Calculated properties

When Ga$_{2}$LuInO$_{6}$ [No. 146] is calculated with HSEsol (remark: doubtful: it includes the strain energy of another functional's geometry), the enthalpy of mixing ΔH$_{mix}$ from the R3 end members GaLuO$_{3}$ and GaInO$_{3}$ is 3.417 meV per atom.